DFT results

* (OH + H)/Si0.5Ge0.5(100) (Si–OH and Ge–H on each dimer, alternate sides of the row), surface Ge atom (bonded to 2 Si and Ge, and to O of the adsorbate; 3.0 Å below the adsorbate-free surface's top heavy atom) beside reacted MoO2Cl2 (split into Cl2MoO (on Ge and H) and O (on Ge and Si)), adsorbate coverage of 0.82 per nm²: r²SCAN ΔSCF on r²SCAN+rVV10 geometries (remark: its lab check passed, but had no case like this; one random arrangement of the alloy; a 3p hole stands in for the 3d one; other products may be lower) Ge 3d5/2 BE (vs. E_vac of the adsorbate-free surface, one-point calibration to experiment) 34.07 eV, XPS chemical shift of Ge 3d5/2 from the substrate component 0.76 eV, Ge 3d5/2 initial-state shift vs. the substrate line 0.63 eV, screening component of the substrate-referenced germanium 3d5/2 binding-energy shift 0.13 eV